According to PBEsol, Sc2CoLi [Fm-3m] has a density of states within about 0.2 eV of the Fermi level of 0.653 states/eV per atom, a mean Fermi velocity of 3.802 10⁵ m/s, a shear modulus (Hill average) of 27.93 GPa, a Young's modulus (Hill average) of 75.22 GPa, an elastic constant C11 of 142.3 GPa and an elastic constant C12 of 51.22 GPa. According to SevenNet-l3i5 (machine-learned potential), NbZrSrLiO6 [F-43m] has a lowest optical phonon at the zone centre (negative if imaginary) of -206.2 cm⁻¹. According to MACE-MPA-0 (machine-learned potential), PdCoNi [I4mm] has a shear modulus (Hill average) of 87.72 GPa, a Young's modulus (Hill average) of 227.4 GPa, an elastic constant C11 of 313.8 GPa, an elastic constant C12 of 88.91 GPa, an elastic constant C13 of 152.0 GPa and an elastic constant C33 of 260.5 GPa. At the r²SCAN+rVV10 level, Pt3FeCo4 [I4/mmm] shows a net magnetic moment of 1.51 μB/atom. At the PBE level, Ga3TiN4 [Pm-3m] shows a density of 6.524 g/cm³, a mean distance to the nearest neighbour of 2.152 Å, a lattice constant a of 4.303 Å and a mean distance from the Ti site to its 6 nearest neighbours of 2.152 Å. According to rev-vdW-DF2, PtHfS4 [P3m1] (in the unit cell of HfSnS4) has a bulk modulus of 24 GPa. According to rSCAN, an isolated sheet of HfSeTe has an electron affinity of 4.75 eV. According to PBEsol, ScGaMgO4 [Imma] has a formation energy of -2.78 eV/atom. According to PBEsol, GaInN2 [P3m1] has an elastic Debye temperature of 460.4 K. According to PBE, WMoGeSi3 [Amm2] (+1% uniaxial strain along [100]) (remark: doubtful) has a density of states within about 0.2 eV of the Fermi level of 0.111 states/eV per atom. At the PET-MAD-S 1.6 (machine-learned potential) level, CdCsI2Br [Pmmm] (+1.2% strain applied along the [010] axis) (remark: without LO-TO splitting) shows a highest zone-center phonon frequency of 136 cm-1. At the PBE+D3(BJ) level, InGaSSe [P-6m2] shows a lattice constant a of 3.805 Å, a lattice constant c of 16.01 Å, a density of 4.890 g/cm³, a mean distance to the nearest neighbour of 2.510 Å, a shortest distance from In to its first shell of neighbours of 2.612 Å and a longest distance from In to its first shell of neighbours of 2.778 Å. At the PBE level, GaAlCu2O4 [P-3m1] (remark: doubtful) shows a hole mass (harmonic mean over directions) of 4.118 m_e. At the PBE0@PBE level, an isolated sheet of PbI2 (in-plane εxx = εyy = +1%) shows an electron affinity of 3.30 eV. At the SCAN level, SnTiPb2O6 [P4mm] (remark: doubtful: it includes the strain energy of another functional's geometry) shows a formation energy of -2.10 eV/atom. At the optB88-vdW level, MoTaSe2Te2 [P-6m2] shows a density of states within about 0.2 eV of the Fermi level of 0.579 states/eV per atom. At the SCAN level, La3Ni2 [R-3] shows a density of states within about 0.4 eV of the Fermi level of 0.983 states/eV per atom. At the HSE06@PBE level, an isolated sheet of As2S3 (uniaxial strain εyy = +2%, y in-plane and ⊥ shortest lattice vector) shows an electron affinity of 3.53 eV. According to MEAM (force field), Co3Mn [R-3m] has an elastic constant C44 of 45.08 GPa, a Poisson's ratio (Hill average) of 0.395, a longitudinal speed of sound in a polycrystal of 5.360 km/s, a transverse speed of sound in a polycrystal of 2.232 km/s and an elastic Debye temperature of 336.2 K. At the PBE0@PBE level, cubic CsO4Cl ((001) biaxial strain, ε = +1.6%) shows a calculated smallest direct gap of 7.908 eV. When Sn2Ir (Fm-3m) at ambient pressure is measured, the band gap is 0 eV (a metal, no gap). According to SCAN, Sn2Ir [Fm-3m] (at 4 GPa) has a calculated band gap of 0.00 eV. At the PBEsol+SOC level, HfTe2 [P-3m1] shows a density of states within about 0.2 eV of the Fermi level of 0.315 states/eV per atom and a mean Fermi velocity of 5.133 10⁵ m/s. At the PBEsol level, K2BrI [P4/mmm] shows a density of 2.994 g/cm³, a mean distance to the nearest neighbour of 3.406 Å, a lattice constant a of 4.817 Å, a lattice constant c of 6.812 Å and a mean distance from the K site to its 6 nearest neighbours of 3.406 Å. According to PBE, Pb2SnTiS6 [Pmm2] has a volume of 26.6 Å³/atom.